* bare p(2×2) buckled-dimer (100) surface of silicon modified by adding 3.4 HBr per square nanometer, recoil ejection of Br from the surface, single recoil event of 5.01 eV, outermost Br knocked outward at 0° to the surface normal, 1 Br-Si bond to the substrate, 1.18 nm² supercell at 0 K: r²SCAN molecular dynamics height gained by the bromine atom after 16.19 fs 0.54 Å, height gained by the bromine atom after 33.79 fs 1.06 Å, height gained by the bromine atom after 53.59 fs 1.54 Å, height gained by the bromine atom after 77.79 fs 2.01 Å, height gained by the bromine atom after 110.79 fs 2.50 Å